First-principles data

| Crystal | Case | Functional | Remark | Energy of reaction for ligand uptake [eV] |
|---|---|---|---|---|
| bare α-Al2O3(0001) | reaction AlCl3* + pyridine(g) → AlCl3(py)* (py = pyridine) at a top Al atom (originally bonded to 3 O), 1.37 nm² cell | r2SCAN+rVV10 | not checked against measurements; a state may be metastable | 1.40 |
| (111) CdF<sub>2</sub> | reaction Cd* + F* + SiCl4(g) → CdCl* + SiFCl3(g) at a top Cd atom (originally bonded to 7 F), in-plane supercell area: 1.50 nm2 | RPBE//r2SCAN+rVV10 | not checked against measurements | -0.98 |
| fluorinated m-HfO<sub>2</sub>(-111) with 18.3 F/nm² | reaction Hf* + CH3CN(g) → Hf(CH3CN)* at a top Hf atom (originally bonded to already come out onto the surface, 6.3 Å from its site, and has 6 F), restructured surface, 1.31 nm² supercell | RPBE//r2SCAN+rVV10 | not checked against measurements; the surface has many rebuilt forms, and lower ones may exist; the surface is metastable, as it has a lower form | 0.32 |
| (0001) LaF<sub>3</sub> | reaction La(OCH3)2* + F* + CH3OH(g) → La(OCH3)3* + HF(g) at a top La atom (originally bonded to 9 F), in-plane supercell area: 1.33 nm2 | RPBE//r2SCAN+rVV10 | not checked against measurements | 1.03 |
| GaF<sub>3</sub> (01-12) facet at its site of sixfold coordination | reaction Ga* + F* + Hhfac(g) → Ga(hfac)* + HF(g) at a top Ga atom (originally bonded to 6 F), in-plane supercell area: 2.01 nm2 | HSE06-D3(BJ)//r2SCAN+rVV10 | not checked against measurements | -0.71 |
| (10-14) NiCl<sub>2</sub> | reaction Ni(tfac)* + Cl* + Htfac(g) → Ni(tfac)2* + HCl(g) (tfac = trifluoroacetylacetonate) at a top Ni atom (originally bonded to 5 Cl), in-plane supercell area: 1.44 nm2 | RPBE//r2SCAN+rVV10 | not checked against measurements | 1.01 |
| α-AlF3(01-12) at its fivefold site | reaction Al* + F* + CH3SH(g) → Al(SCH3)* + HF(g) at a top Al atom (originally bonded to 5 F), 1.92 nm² cell | r2SCAN+rVV10 | not checked against measurements | 0.73 |
| (001) SnF<sub>4</sub> | reaction SnCl* + F* + HCl(g) → SnCl2* + HF(g) at a top Sn atom (originally bonded to 6 F), in-plane supercell area: 1.65 nm2 | ωB97M-V//r2SCAN+rVV10 | not checked against measurements; a state may be metastable | 0.39 |
| ZrF<sub>4</sub> in the amorphous phase | reaction Zr* + F* + Hacac(g) → Zr(acac)* + HF(g) at a top Zr atom (originally bonded to 6 F), in-plane supercell area: 1.39 nm2 | HSE06-D3(BJ)//r2SCAN+rVV10 | not checked against measurements; one site of one small amorphous model | -0.71 |
| amorphous HfF4 | reaction Hf(acac)2* + F* + Sn(acac)2(g) → Hf(acac)3* + SnF(acac)(g) at a top Hf atom (originally bonded to 6 F), 1.39 nm² cell | RPBE//r2SCAN+rVV10 | not checked against measurements; a state may be metastable; crowded by its periodic images; includes a rearrangement of the surface; one site of one small amorphous model | 0.94 |
| AlOF in the amorphous phase | reaction Al(OCH3)2* + F* + Si(CH3)3(OCH3)(g) → Al(OCH3)3* + SiF(CH3)3(g) at a top Al atom (originally bonded to 4 F and 2 O), restructured surface, 1.39 nm² supercell | HSE06-D3(BJ)//r2SCAN+rVV10 | not checked against measurements; one site of one small amorphous model | -0.23 |
| ScF<sub>3</sub>(100) (5-fold-coordinated site) | reaction Sc* + F* + CH4(g) → Sc(CH3)* + HF(g) at a top Sc atom (originally bonded to 5 F), in-plane supercell area: 1.62 nm2 | rev-vdW-DF2//r2SCAN+rVV10 | not checked against measurements; a state may be metastable | 2.94 |
| uncovered (110) surface of TiO<sub>2</sub> in the rutile structure | reaction Ti* + HCOOH(g) → Ti(HCOO)* + H* (on O) at a top Ti atom (originally bonded to 5 O), in-plane supercell area: 1.15 nm2 | rev-vdW-DF2//r2SCAN+rVV10 | not checked against measurements; sensitive to the slab's thickness | -1.87 |
| (111) SrF<sub>2</sub> | reaction Sr* + F* + Sn(acac)2(g) → Sr(acac)* + SnF(acac)(g) at a top Sr atom (originally bonded to 7 F), in-plane supercell area: 1.29 nm2 | ωB97M-V//r2SCAN+rVV10 | not checked against measurements | 0.18 |
| clean (10-10)-oriented slab of wurtzite ZnO | reaction ZnCl2* + NH3(g) → ZnCl2(NH3)* at a top Zn atom (originally bonded to 3 O), in-plane supercell area: 1.34 nm2 | RPBE//r2SCAN+rVV10 | not checked against measurements; a state may be metastable | -0.97 |
| (110) NiF<sub>2</sub> | reaction Ni(CH3)* + F* + Al(CH3)3(g) → Ni(CH3)2* + AlF(CH3)2(g) at a top Ni atom (originally bonded to 5 F), in-plane supercell area: 1.20 nm2 | RPBE//r2SCAN+rVV10 | not checked against measurements; includes a rearrangement of the surface | -0.54 |
| (10-14) CoCl<sub>2</sub> | reaction Co(CH3CN)* + CH3CN(g) → Co(CH3CN)2* at a top Co atom (originally bonded to 5 Cl), in-plane supercell area: 1.49 nm2 | HSE06-D3(BJ)//r2SCAN+rVV10 | not checked against measurements | -0.54 |
| fluorinated (110)-oriented rutile SnO<sub>2</sub> with a surface fluorine concentration of 9.3 atoms nm⁻² | reaction Sn(acac)3* + F* + Sn(acac)2(g) → Sn(acac)4* + SnF(acac)(g) at a top Sn atom (originally bonded to 5 O and 1 F), in-plane supercell area: 1.29 nm2 | r2SCAN+rVV10 | not checked against measurements; a state may be metastable; crowded by its periodic images; sensitive to the slab's thickness | 1.16 |
| fluorinated β-Ga<sub>2</sub>O<sub>3</sub>(010) with 11.6 F/nm² | reaction Ga(dmae)* + F* + Hdmae(g) → Ga(dmae)2* + HF(g) (dmae = 2-dimethylaminoethoxide) at a top Ga atom (originally bonded to 3 F and 2 O), in-plane supercell area: 1.37 nm2 | HSE06-D3(BJ)//r2SCAN+rVV10 | not checked against measurements; a state may be metastable; the surface is metastable, as it has a lower form | -0.67 |
| InF3(01-12) | reaction InI2* + F* + HI(g) → InI3* + HF(g) at a top In atom (originally bonded to 6 F), 1.17 nm² cell | r2SCAN+rVV10 | not checked against measurements; a state may be metastable | 0.05 |
| adatom on Rh(111) | reaction Rh(acac)* + Hacac(g) → Rh(acac)2* + 0.5 H2(g) at the added Rh atom (originally bonded to 3 Rh), in-plane supercell area: 1.55 nm2 | r2SCAN+rVV10 | not checked against measurements; its electronic state is in doubt; r2SCAN+rVV10's magnetism here may be an artefact | -2.38 |
| fluorinated m-HfO<sub>2</sub>(-111) with 18.3 F/nm² | reaction Hf(NMe2)2* + F* + Ga(NMe2)3(g) → Hf(NMe2)3* + GaF(NMe2)2(g) at a top Hf atom (originally bonded to already come out onto the surface, 6.3 Å from its site, and has 6 F), restructured surface, 1.31 nm² supercell | HSE06-D3(BJ)//r2SCAN+rVV10 | not checked against measurements; the surface has many rebuilt forms, and lower ones may exist; the surface is metastable, as it has a lower form | 0.28 |
| fluorinated bixbyite Y<sub>2</sub>O<sub>3</sub>(111), F areal density 3.1 × 10¹⁴ cm⁻² | reaction Y* + F* + Hacac(g) → Y(acac)* + HF(g) at a top Y atom (originally bonded to 3 O and 3 F), in-plane supercell area: 1.94 nm2 | rev-vdW-DF2//r2SCAN+rVV10 | not checked against measurements; a state may be metastable | 0.36 |
| bare MgO(100) | reaction Mg(HCOO)* + HCOOH(g) → Mg(HCOO)2* + H* (on O) at a top Mg atom (originally bonded to 5 O), 1.41 nm² cell | rev-vdW-DF2//r2SCAN+rVV10 | not checked against measurements; a state may be metastable | -0.71 |